{"formula": "Cu substituting for W at the tetragonal WSi2(110)/N-terminated TiN(111) coincidence interface", "case": "0.71 nm² of interface per solute atom, surface cell ratio 4:9, relative rotation 0.2°, residual TiN strain 1.2% / 0.4%", "xc": "r²SCAN", "remark": "not checked against measurements; an idealized interface, with no sites tried inside the TiN; the fracture surfaces are metastable", "ΔEFS of a substitutional solute, bulk WSi2 site to WSi2 fracture surface (negative if bound) [eV]": -4.17}